Simulation summary

With LDA, we obtain for In substituting for Al in Fe3Al (space group Fm-3m) (1 in 8) a net spin magnetisation per cell of 43.6 Bohr magnetons and a largest single-site spin moment (m_max) of 2.274 Bohr magnetons. Calculations on a neutral vacant aluminum site (site 2 of 2) in aluminum sulfide (space group Cc) (30-atom supercell) with PBE yield a net spin magnetisation per cell of 0.999 Bohr magnetons and a largest single-site spin moment (m_max) of 0.164 Bohr magnetons. Calculations on a neutral vacant carbon site in Na₂PtC₂ (space group P3̄m1) (30-atom supercell) with PBEsol yield a net spin magnetisation per cell of 2 Bohr magnetons and a largest single-site spin moment (m_max) of 1.026 Bohr magnetons. Calculations on sulfur at the bromine position in indium oxybromide (space group Pmmn) (25% S doping) with r²SCAN yield a net spin magnetisation per cell of 1 Bohr magnetons and a largest single-site spin moment (m_max) of 0.543 Bohr magnetons. With PBEsol, we obtain for a neutral vacant aluminum site (site 3 of 4) in kyanite (Al₂SiO₅) (space group P1̄) (32-atom supercell) a net spin magnetisation per cell of 3 Bohr magnetons and a largest single-site spin moment (m_max) of 0.394 Bohr magnetons. Calculations on nitrogen at the oxygen position (1-fold site) in cadmium selenite (space group Pnma) (8.33% N doping) with PBEsol yield a net spin magnetisation per cell of 1 Bohr magnetons and a largest single-site spin moment (m_max) of 0.445 Bohr magnetons. Calculations on Hf substituting for Y (7-fold site) in LaY2LuO6 (space group Pm) (1 in 6) with r²SCAN yield a net spin magnetisation per cell of 1 Bohr magnetons and a largest single-site spin moment (m_max) of 0.070 Bohr magnetons. With r²SCAN, we obtain for a neutral vacant aluminum site (site 3 of 3) in ordered Al₁.₅Ga₀.₅O₃ (space group R3) (40-atom supercell) a net spin magnetisation per cell of 3 Bohr magnetons and a largest single-site spin moment (m_max) of 0.406 Bohr magnetons. Calculations on a neutral magnesium interstitial in SrMgSe₂ (space group R3̄m) (-1.5% biaxial strain in the (0001) plane (cubic {111}), 28-atom supercell) with LDA (remark: doubtful) yield a net spin magnetisation per cell of 0.497 Bohr magnetons and a largest single-site spin moment (m_max) of 0.045 Bohr magnetons. With LDA, we obtain for cadmium at the indium position in indium(I) chloride (space group Cmcm) (12.5% Cd doping) (remark: doubtful: the moment doesn't fit the electron count, so bands are partly filled on this k-mesh) a net spin magnetisation per cell of 0.772 Bohr magnetons and a largest single-site spin moment (m_max) of 0.140 Bohr magnetons. With PBEsol, we obtain for arsenic at the tellurium position (next to 3 Cd and 1 Mg) in ordered Mg₀.₅Cd₀.₅Te (space group P3m1) (1 of 18 replaced) (remark: doubtful) a net spin magnetisation per cell of 0.452 Bohr magnetons and a largest single-site spin moment (m_max) of 0.066 Bohr magnetons. With PBE, we obtain for a neutral In-on-P antisite in In3AlGa2P3As3 (space group P31m) (36-atom cell) (remark: doubtful: the moment doesn't fit the electron count, so bands are partly filled on this k-mesh) a net spin magnetisation per cell of 0.744 Bohr magnetons and a largest single-site spin moment (m_max) of 0.049 Bohr magnetons. With vdW-DF-cx, we obtain for a neutral W interstitial in W4S5Se3 (space group P3m1) (36-atom cell) a net spin magnetisation per cell of 0.000 Bohr magnetons and a largest single-site spin moment (m_max) of 0.000 Bohr magnetons. With PBEsol, we obtain for gallium at the germanium position in cristobalite-type germanium dioxide (space group P4₁2₁2) (12.5% Ga doping) a net spin magnetisation per cell of 1 Bohr magnetons and a largest single-site spin moment (m_max) of 0.157 Bohr magnetons. With AM05, we obtain for As substituting for Te (site 2 of 2) in Cd4SSeTe2 (space group R3m) (1 in 8) (remark: doubtful: the moment doesn't fit the electron count, so bands are partly filled on this k-mesh) a net spin magnetisation per cell of 0.551 Bohr magnetons and a largest single-site spin moment (m_max) of 0.168 Bohr magnetons. Calculations on a neutral V vacancy (site 2 of 2) in YInV2O8 (space group I-4) (24-atom cell) with rSCAN yield a net spin magnetisation per cell of 5 Bohr magnetons and a largest single-site spin moment (m_max) of 0.902 Bohr magnetons. Calculations on neutral interstitial hydrogen in ordered AlP₀.₅As₀.₅ (space group R3m) (28-atom supercell) with LDA (remark: doubtful) yield a net spin magnetisation per cell of 0.000 Bohr magnetons and a largest single-site spin moment (m_max) of 0.000 Bohr magnetons. With PBEsol, we obtain for tin at the manganese position in InMnO₃ (space group P6₃/mmc) (25% Sn doping) (remark: not the ground state) a net spin magnetisation per cell of 11.84 Bohr magnetons and a largest single-site spin moment (m_max) of 3.104 Bohr magnetons. Calculations on a neutral Al vacancy (site 2 of 3) in Al2O3 (space group R-3) (40-atom cell) with SCAN yield a net spin magnetisation per cell of 3 Bohr magnetons and a largest single-site spin moment (m_max) of 0.299 Bohr magnetons. With r²SCAN, we obtain for a neutral vacant zinc site in zinc metastannate (space group R32) (40-atom supercell) a net spin magnetisation per cell of 2 Bohr magnetons and a largest single-site spin moment (m_max) of 0.243 Bohr magnetons. Calculations on a neutral vacant antimony site in cobalt triantimonide skutterudite (32-atom supercell) with r²SCAN (remark: doubtful: the moment doesn't fit the electron count, so bands are partly filled on this k-mesh) yield a net spin magnetisation per cell of 1.5 Bohr magnetons and a largest single-site spin moment (m_max) of 0.783 Bohr magnetons. With PBE, we obtain for a neutral Zn vacancy (site 2 of 2) in MgZnTe2 (space group P3m1) (32-atom cell) (remark: doubtful) a net spin magnetisation per cell of 0.094 Bohr magnetons. With LDA, we obtain for chlorine at the tellurium position (site 3 of 3) in ordered BiTe₀.₅Se₀.₅ (space group P3m1) (1 of 9 replaced) (remark: doubtful) a net spin magnetisation per cell of 0.001 Bohr magnetons and a largest single-site spin moment (m_max) of 0.000 Bohr magnetons. With TPSS, we obtain for a neutral Li interstitial in K2S (space group Fm-3m) (24-atom cell) (remark: doubtful) a net spin magnetisation per cell of 0.421 Bohr magnetons and a largest single-site spin moment (m_max) of 0.006 Bohr magnetons.